LDA gives MgCdZn3SSe4 [Cm] (remark: doubtful: it includes the strain energy of another functional's geometry) a Mg2Zn3SSe4–Cd2Zn3SSe4 mixing energy (Cm endmembers as reference) of 5.734 meV atom⁻¹.